DFT results

## indium gallium oxide (amorphous, 1 In per 5 Ga), O atom (bonded to 2 In and 2 Ga; 3.32 Å from the defect) at an O vacancy (charge +2; the missing O was bonded to 1 In and 2 Ga; nearest metals Ga at 2.5 Å, In at 2.7 Å, In at 3.4 Å, Ga at 3.6 Å and Ga at 3.7 Å)
r²SCAN results
remark: not checked against measurements; a learned potential made the glass; includes a lasting rearrangement of the glass; without the cell's charged background, about 0.2 eV higher per unit of positive charge; with the core hole its sign may differ
initial-state ΔBE(O 1s) vs. the O mean in the defect-free film: 0.35 eV
O 1s BE shift (initial state only, same atom, defective minus pristine): -0.53 eV

## otherwise H-saturated Ge(001)(2×1), reaction SiH3Cl(g) → SiH2Cl* + H* (dissociative adsorption; SiH2Cl goes to the Ge atom and H to the Sn atom) at the two atoms of one dimer (bare Ge and bare Sn), periodic surface cell, 2.56 nm²
transition-state theory on HSE06-D3(BJ)//r2SCAN+rVV10 results
remark: r2SCAN+rVV10 missed its lab check on barriers
log10 of the gas-surface reaction rate in s⁻¹ per free site at a reactant gas pressure of 1 Torr and 300 °C: -1.4
log10 of the gas-surface reaction rate in s⁻¹ per free site at a reactant gas pressure of 1 Torr and 400 °C: -0.9
log10 of the gas-surface reaction rate in s⁻¹ per free site at a reactant gas pressure of 1 Torr and 500 °C: -0.6
log k (base 10, s⁻¹) referenced to the adsorbed state, T = 300 °C: 4.1
log k (base 10, s⁻¹) referenced to the adsorbed state, T = 400 °C: 5.2
log k (base 10, s⁻¹) referenced to the adsorbed state, T = 500 °C: 6.1

## β-ZrF4(100) surface, ligand transfer F* + In(CH3)3 → CH3* + InF(CH3)2, which hands CH3 to a top Zr atom (originally bonded to 6 F), 1.54 nm^2 surface supercell
rev-vdW-DF2//r2SCAN+rVV10 results
remark: not checked against measurements
energy of the deepest minimum found relative to the separated reactants: -1.10 eV
ΔE from the most strongly bound state found to the isolated products: 2.16 eV

## indium zinc oxide (amorphous, 1 In per 5 Zn), H atom (neighbours Zn at 1.69 Å (which has 3 O), Zn at 1.72 Å (3 O); nearest O at 2.87 and 2.95 Å) at an O vacancy holding one H (charge +1; as H on metal; the missing O was bonded to 1 In and 3 Zn; nearest metals Zn at 2.0 Å, Zn at 2.2 Å, In at 2.6 Å, Zn at 2.7 Å and Zn at 3.2 Å)
LAK on r2SCAN geometries results
remark: such values missed their lab check, which had only other elements; a learned potential made the glass
C_Q(²H): 0.050 MHz
asymmetry parameter η of the electric field gradient tensor: 0.58